DFT results

[HISS] V_O + 2 H near the a-ZrO₂/a-Al₂O₃ interface, 0.1 Å into the amorphous Al2O3 from interface 1 (remark: one site in one model; the same calculation in HSE06 missed its lab check): E(+2/0) − EV, with EV of amorphous ZrO₂ = 4.26 eV
[HSE] defect complex of an oxygen vacancy and an added hydrogen atom near the a-ZrO₂/a-SiO₂ heterointerface, 1.2 Å into the amorphous ZrO2 from interface 1 (remark: one site in one model; the passivant doesn't stay bonded at the defect; includes a wider rearrangement of the stack; an unsure charge correction; its depth differs with its charge; this method missed its lab check): E(+3/+1) − EV, with EV of amorphous ZrO₂ = 3.75 eV